HSE06 gives tetragonal Cr1 Pt6 V1 (P4/mmm) (under biaxial strain of +1.5% in the (001) plane, other dimensions fixed) a density of states within about 0.2 eV of the Fermi energy of 0.494 states/eV per atom, a spin polarization near the Fermi level of 37.64 %, a maximum spin magnetic moment on a single atom of 3.577 Bohr magnetons, an energy relative to the unstrained structure of 9.034 meV per atom and a mean in-plane stress σ<sub>∥</sub> (positive = tensile) of 6.518 GPa.
MS1 predicts that cubic Co1 Nb1 (Pm-3m) (lattice fixed to that of CoV) has a density of states within about 0.2 eV of the Fermi energy of 0.444 states/eV per atom, a ⟨v<sub>F</sub>⟩ of 6.212 10⁵ m/s, a spin polarization near the Fermi level of 25.88 % and a maximum spin magnetic moment on a single atom of 1.472 Bohr magnetons.